Calculated properties

Ti substituting for Al at the Σ11 (113)[1-10] symmetric tilt grain boundary in L12 Al3Sc, substituting for Al 2.6 Å from the boundary plane, one solute atom per 1.11 nm²; r²SCAN (remark: not checked against measurements); segregation energy from a substitutional site in bulk Al3Sc (negative if bound): -0.15 eV